Computed values

formula  system  theory  remark  Q_Bader of Hf (ground state) [e]  Q_Bader of Hf (final state, incl. core-hole charge) [e]
OH-terminated amorphous HfO2 (6.7 OH nm⁻²)  surface Hf atom (bonded to 6 O, and to I of the adsorbate; 3.1 Å below the adsorbate-free surface's top heavy atom) beside intact adsorbed SiI4, adsorption density 0.84 nm⁻²  r2SCAN on r2SCAN+rVV10 geometries  one small patch, and a learned potential made the glass; at best metastable, as a reacted form is lower  2.63  2.73